| Compound | Space group | Case | Method | Remark | Result | measured |
|---|---|---|---|---|---|---|
| Cs$_2$PbHfSe$_4$ | P2/m, no. 10 | - | r²SCAN | - | formation energy per atom -1.32 eV/atom | - |
| GeC | P63/mmc | -3.6% uniaxial strain along [0001], other dimensions held | HSE06 | - | calculated band gap 0.76 eV | - |
| Ba$_3$Ti$_2$O$_3$S$_4$ | P6$_3$, no. 173 | - | PBEsol+DMFT | - | largest local d moment surviving at long times in the paramagnet 0.045 Bohr magnetons; highest instantaneous on-site magnetic moment of the d electrons 1.409 Bohr magnetons | - |
| YScIn$_2$N$_4$ | R3m, no. 160 | (0001) biaxial strain, ε = +3% | MACE-MPA-0 (machine-learned potential) | - | atomic volume 13.7 A^3/atom | - |
| HfPtS$_3$Te | P3m1, no. 156 | uniaxially strained by +4.5% along [0001] | r2SCAN+rVV10 | - | lattice constant a 3.686 Å; c lattice constant 12.15 Å; calculated density 6.942 g/cc; mean NN distance 2.531 Å; shortest Hf nearest-neighbour distance 2.546 Å; longest Hf bond length in the first coordination shell 2.563 Å | - |
| SnSe | Pm-3m, no. 221 | - | PBEsol | - | formation energy per atom -0.24 eV/atom | SnSe (Pnma): formation enthalpy -88.6 kJ/mol |
| CrPd$_8$ | I4/mmm, no. 139 | AFM, alternating (001) planes | HSE06 | doubtful: it includes the strain energy of another functional's geometry | total energy with respect to the ferromagnetically initialized calculation 5.21 meV per Cr atom | - |
| ordered Zr$_{0.75}$Hf$_{0.25}$O$_2$ | Pmm2, no. 25 | - | rev-vdW-DF2 | doubtful | hole conductivity effective mass (directional harmonic mean) 1.673 m_e | - |
| Ta$_4$Co$_7$Ag | R-3m, no. 166 | - | HSE06 | - | net magnetization 1.36 μ_B/atom | - |
| Zn3Pb5Se4Te4 | Cm | - | PBEsol | - | energy at which optical absorption first reaches 10 per micrometre 1.580 eV; spectral reflectance at 589 nm 43.64 %; index of refraction at 589 nm 4.192; absorption index k at 589 nm 1.672; index of refraction at 193 nm 1.193; absorption index k at 193 nm 1.840 | - |
| BaPbNCl | Pmm2, no. 25 | under 6 GPa | LDA | - | density of states within about 0.2 eV of the Fermi energy 0.229 states/eV per atom; ⟨v$_F$⟩ 4.751 10⁵ m/s | - |
| CaPt$_2$As | I-42d, no. 122 | - | LDA | - | density of states within about 0.2 eV of the Fermi energy 0.395 states/eV per atom | - |